| Compound | Symmetry | Functional | Calculated bandgap energy [eV] |
|---|---|---|---|
| Ag₂Ga₂S₃Te | C2 | HSE06 | 1.95 |